First-principles data

YMn3Ni2 (Amm2) was studied in r2SCAN, where its field gradient Vzz (Y) equals 5.20 ×10²¹ V/m², its field gradient's asymmetry (Y) equals 0.24, its field gradient Vzz (Ni) equals -0.75 ×10²¹ V/m², its field gradient's asymmetry (Ni) equals 0.75, its quadrupole coupling size (Ni) equals 2.93 MHz and its highest NQR line (Ni) equals 1.60 MHz. Hg3MnS2F6 (P-3m1) was studied in r2SCAN with spin–orbit coupling, where its orbital moments (spins along c, Mn) equals -0.016 μB and its orbital moments (spins along a, Mn) equals -0.016 μB. Within r2SCAN with HSE06 band edges, Bi on Mg's site in Bi2MgO6 (P42/mnm) (in equilibrium with the phases into which the crystal would decompose) (remark: further charges may be stable; Its formation energy is below zero at every Fermi level, so either the crystal takes up this defect in bulk, or a competing phase that would limit it isn't listed) is found to have a formation energy with Fermi level in mid gap of -1.38 eV. Within r2SCAN+rVV10, La7TcCl12 (R-3) is found to have a formation energy of -2.27 eV/atom. Within r2SCAN, CaIn4 (Imma) is found to have an energy above hull of 41 meV/atom. PdAuAl2 (P4/mmm) was studied in r2SCAN, where its quadrupole coupling size (Au) equals 67.3 MHz and its highest NQR line (Au) equals 33.6 MHz. Within r2SCAN shifted to the HSE06 gap with spin–orbit coupling, Sr2PbTe3 (Immm) is found to have a direct absorption at 589 nm of 32 per μm. Within r2SCAN, the 193Ir Mössbauer spectrum of Ca8IrPt2 (Cm) is found to have a quadrupole splitting (Ir) of -1.14 mm/s, a field gradient Vzz (Ir) of -6.44 ×10²¹ V/m² and a field gradient's asymmetry (Ir) of 0.97. Within r2SCAN with spin–orbit coupling, BiInO3 (Pcca) is found to have a undoped Seebeck coefficient (a, 900 K) of -668 μV/K, a undoped Seebeck coefficient (b, 900 K) of -730 μV/K and a undoped Seebeck coefficient (c, 900 K) of -943 μV/K. Within r2SCAN+rVV10, Ba8Au3Zn (R-3m) is found to have a field gradient Vzz (Au) of -4.22 ×10²¹ V/m², a field gradient's asymmetry (Au) of 0.39, a quadrupole coupling size (Au) of 55.8 MHz, a highest NQR line (Au) of 28.6 MHz and a field gradient Vzz (Zn) of 0.09 ×10²¹ V/m². Within r2SCAN, Y2FeAuC (P4/mmm) is found to have a quadrupole coupling size (Au) of 27.9 MHz and a highest NQR line (Au) of 14.0 MHz. a ZrCo2/GaN (000-1) Schottky junction was studied in r2SCAN, where its interface energy equals 1.01 J/m². Within r2SCAN, the 197Au Mössbauer spectrum of La2Pd4AuZn3 (P-4m2) is found to have a quadrupole splitting (Au) of 0.00 mm/s, a field gradient Vzz (Au) of 0.016 ×10²¹ V/m² and a field gradient's asymmetry (Au) of 0.00. Within r2SCAN+rVV10 and r2SCAN, AgCd2AlTe4 (I-42m) is found to have a hole polaron mass of 0.60 m_e. Within r2SCAN, Sr6Ca3Ir (Cmcm) is found to have a field gradient Vzz (Ir) of -3.80 ×10²¹ V/m², a field gradient's asymmetry (Ir) of 0.26, a quadrupole coupling size (Ir) of 75.0 MHz and a highest NQR line (Ir) of 37.9 MHz. The 197Au Mössbauer spectrum of AuGeTe (Pmn21) was studied in r2SCAN+rVV10, where its quadrupole splitting (Au) equals 2.89 mm/s, its field gradient Vzz (Au) equals 26.6 ×10²¹ V/m² and its field gradient's asymmetry (Au) equals 0.40.